First-principles data

| Crystal | Symmetry | Functional | E_mix (ref. SnS₂ and SnTe₂, both P42/nmc) [meV per atom] |
|---|---|---|---|
| Sn2Te3S | Fmm2 | HSE06+D3(BJ) | 22.58 |